Calculated properties

According to r2SCAN, Y₃Zn₂Si₄ (space group C2/m, no. 12) has a theoretical Eg of 0.00 eV. At the r2SCAN+rVV10 level, ZrTaS₄ (space group P2/m, no. 10) (remark: metallic, and in good metals electrons carry most of the heat) shows a K/μ of 1.41, a longitudinal elastic wave velocity (vl) of 4.00 km s⁻¹, a transverse speed of sound of 2.42 km s⁻¹, an average speed of sound of 2.67 km s⁻¹, a θ_Debye of 289 K and a glass limit of κ_lat of 0.65 W m⁻¹ K⁻¹. According to r2SCAN, Mg₃TaPd₁₂ (space group P4/mmm, no. 123) has a density of electronic states at εF of 0.82 per eV per atom. According to r2SCAN, NdNiGe₃ (space group Cmmm, no. 65) has a density of electronic states at εF of 0.26 per eV per atom.